Calculated properties

* Ga₃Zn₃V (R3̄m, #166), neutral missing vanadium atom, 28-atom cell, chemical potentials of the pure elements: r2SCAN+SOC formation energy E_f 2.4 eV
* Sc4AuAg2In (R-3m), neutral Au vacancy, 32-atom cell, from the pure elements: AM05 (remark: doubtful: it includes the strain energy of another functional's geometry) formation energy E_f 2.8 eV
* PtAu2Cu4 (I4/mmm), neutral Cu-on-Au antisite, 28-atom cell, from the pure elements: PBEsol formation energy E_f 0.3 eV
* Ni₃CoSi₈ (Cmmm, #65), neutral missing nickel atom (site 2 of 2), 24-atom cell, chemical potentials of the pure elements: LDA (remark: doubtful: it includes the strain energy of another functional's geometry) formation energy E_f 2.6 eV
* Hg5Zn3Te8 (P1), neutral Zn-on-Te antisite (site 4 of 8), 32-atom cell, from the pure elements: r2SCAN formation energy E_f 2.3 eV
* RbPbAs (P63mc), neutral As vacancy, 24-atom cell, from the pure elements: r2SCAN+rVV10 (remark: doubtful: the cell, or its vacuum, may be too small for this result) formation energy E_f 1.8 eV
* Cu₄AgGd (F4̄3m, #216), neutral silver-on-copper antisite defect, 24-atom cell, chemical potentials of the pure elements: PBEsol formation energy E_f 0.3 eV
* SnMnTl₂Te₄ (I4̄2m, #121), neutral tellurium-on-tin antisite defect, 32-atom cell, chemical potentials of the pure elements: N12 (remark: not the ground state; doubtful: it includes the strain energy of another functional's geometry) formation energy E_f 1.3 eV
* AgMg₃Ba₂ (R3̄m, #166), neutral missing magnesium atom, 24-atom cell, chemical potentials of the pure elements: LDA (remark: doubtful: it includes the strain energy of another functional's geometry) formation energy E_f 1.2 eV
* SbSe₂, neutral missing antimony atom in a sheet, supercell size: 48 atoms, chemical potential limit: Se-rich: r2SCAN (remark: doubtful) formation energy E_f 1.4 eV
* ScLa₃Mg₄ (P4/mmm, #123), neutral missing lanthanum atom (next to 6 La and 8 Mg), 32-atom cell, chemical potentials of the pure elements: AM05 (remark: doubtful: it includes the strain energy of another functional's geometry) formation energy E_f 1.8 eV
* IrHfGe (Pnma, #62), neutral missing hafnium atom, 24-atom cell, chemical potentials of the pure elements: HSE06 (remark: doubtful: it includes the strain energy of another functional's geometry) formation energy E_f 3.0 eV